First-principles data

Crystal, System, Method, Remark, Result
amorphous InGaZnO4, "Ga atom (bonded to 4 O; 3.25 Å from the defect) at interstitial H (charge +1; as a hydroxyl; nearest metals Ga at 2.4 Å, Ga at 2.7 Å, Zn at 2.7 Å, Ga at 2.8 Å and Ga at 3.2 Å)", DFT-r2SCAN, "not checked against measurements; a learned potential made the glass; includes a lasting rearrangement of the glass; without the cell's charged background, about 0.2 eV higher per unit of positive charge; with the core hole its sign may differ", "initial-state contribution to the Ga 1s binding energy shift from the average over Ga atoms in the defect-free film 0.03 eV; Ga 1s BE shift (initial state only, same atom, defective minus pristine) 0.01 eV"
amorphous SiO2 with 4.1 OH per 100 Å² of surface, "reaction O-[C3H9Si]* + Hf(NEtMe)4 → O-Hf(NEtMe)3* + [C3H9Si]NEtMe (Hf(NEtMe)4 = tetrakis(ethylmethylamido)hafnium) at a full inhibitor layer of (dimethylamino)trimethylsilane (bound by SiMe3(NMe2) + H* → SiC3H9* + C2H7N; 2.8 per nm²), surface cell area 1.45 nm²", r²SCAN+rVV10, "not checked against measurements; a higher saddle may lie on the way; from a constrained structure, not a true saddle; one patch of a glass that a learned potential made; the slab has a lower form", transition-state energy referenced to the reactants at infinite separation 1.86 eV; activation barrier from the adsorbed state 2.60 eV